Computed values

OFR2 gives Sn on the Ga site (14-fold site) in Rh2NiGa3 (P4/mmm, #123) (1 of 12 replaced) (remark: doubtful: it includes the strain energy of another functional's geometry) a ΔE_sub of 1.0 eV.
PBEsol gives Sb on the Sn site (next to 3 Ge and 1 Sn) in Sn3Ge3Si2 (Pm, #6) (1 of 12 replaced) a ΔE_sub of 0.5 eV.
AM05 predicts that W substituting for Ce in ceria (CeO2) (Fm-3m) (1 in 16) (remark: doubtful: it includes the strain energy of another functional's geometry) has a ΔE_sub of 6.3 eV.
AM05 gives Cd on the Ga site (site 1 of 2) in BaGa4O7 (Pmn21, #31) (1 of 16 replaced) (remark: doubtful: it includes the strain energy of another functional's geometry) a ΔE_sub of 4.5 eV.
r²SCAN+rVV10 predicts that Re on the Fe site in K2FeC4O4 (Fddd, #70) (1 of 4 replaced) has a ΔE_sub of 1.5 eV.
PBEsol predicts that Li on the Ga site in Hf2Cu2Ga (P4/mbm, #127) (1 of 6 replaced) has a ΔE_sub of 1.7 eV.
PBEsol gives Cl on the Se site in Cd4AsSe2I (I-42m, #121) (1 of 8 replaced) a ΔE_sub of 0.3 eV.
HSE06 gives Pd on the Cu site in AuCu2InSn4 (P-3m1, #164) (1 of 8 replaced) a ΔE_sub of -1.4 eV.